Calculations on Ba2PtBi3 intermetallic (space group Fmmm) with r2SCAN+rVV10 yield an average Bader volume per Ba atom of 29.7 Å3, an average Bader volume per Pt atom of 33.2 Å3 and an average Bader volume per Bi atom of 39.9 Å3. With r2SCAN+U, we obtain for MnP2O8 (space group C2/c) an electron effective mass along the a axis of 3.6 m0 and an electron effective mass along b of 5.7 m0. Calculations on Ba3Y2O5Cl2 (space group I4/mmm) with r2SCAN yield a mn* parallel to the (001) plane of 0.53 m0 and an electron mass parallel to the c-axis of 1.1 m0. Calculations on lead titanium oxide (PbTi3O7) (space group P21/m) with r2SCAN yield a m*_DOS (electrons) of 6.9 m0, an effective DOS Nc (T = 300 K) of 4.5e+20 cm⁻³, an energy separation to the next conduction band of 0.00 eV, an effective hole mass of 1.8 m0, an effective hole mass for density of states calculations of 4.6 m0 and an effective density of states in the valence band at 300 K of 2.4e+20 cm⁻³. Calculations on C15 Ir2Ho with r2SCAN yield a small-sphere absorption in water over the 400–700 nm range of 11 μm²/μm³ and a small-sphere absorption in water over the 700–1350 nm range of 3.2 μm²/μm³. Calculations on lutetium scandium nitride (LuSc2N3) (space group P-3m1) with r2SCAN yield a m*_DOS (electrons) of 0.65 m0, an effective DOS Nc (T = 300 K) of 1.3e+19 cm⁻³, an energy separation to the next conduction band of 3.13 eV, an effective hole mass of 0.47 m0, an effective hole mass for density of states calculations of 0.71 m0 and an effective density of states in the valence band at 300 K of 1.5e+19 cm⁻³. Calculations on barium molybdenum fluoride (Ba2MoF8) (space group C2/m) with r2SCAN+U shifted to the HSE06 gap yield a refractive index along the b axis at 589 nm of 1.52, a n (λ = 589 nm, E at 41° to c) of 1.55 and a n(589 nm) at 22° from the a axis of 1.58. Calculations on Sn3PbPo4 (space group Cmmm) with r2SCAN+rVV10 yield a volume per atom of 34.5 Å3/atom.